At the DFT-PBEsol level, the (001) surface of Pb2RuBiO6 (space group P21/c) (4.2 Å film) (remark: not the ground state) shows an electronic DOS in a window of about ±0.2 eV centered on the Fermi energy of 0.413 states/eV per atom, a spin polarisation near the Fermi level of 43.25 % and a largest atomic spin magnetic moment of 0.147 μB.